Simulation summary

[r2SCAN meta-GGA] dititanium nitride (P4₂/mnm, tetragonal), Na-on-Ti substitution (NaTi), chemical potentials bounded by the elemental phases or spontaneous vacancy formation, competing compounds not considered (remark: not checked against measurements): solution energy (Ti-rich, Na from bulk Na) = 3.72 eV, solution energy (N-rich, Na from bulk Na) = 1.52 eV
[r²SCAN molecular dynamics] amorphous SiO2 with 1.4 free OH per nm², one impact of a neutral 5 eV F atom, incident along the normal, aimed at a point 0.1 Å from the highest Si atom, on a line that passes 1.28 Å from O at the top and 1.96 Å from H 0.1 Å above the top, slab at 0 K (remark: not checked against measurements; one trajectory, not a mean; a learned potential made the glass): exit angle of the OH ejected from the front (from the normal) = 27 degrees